{"compound": "melt-quenched amorphous InGaZnO₄ (quench rate 3 K/ps)", "system": "O atom (bonded to 3 In and 1 Ga at 1.88 to 2.31 Å), defect-free, melt-quenched sample 2", "method": "r²SCAN", "remark": "such values missed their lab check; a learned potential made the glass", "C_Q (e²qQ/h) of ¹⁷O [MHz]": -2.92, "quadrupolar asymmetry parameter ηQ": 0.58}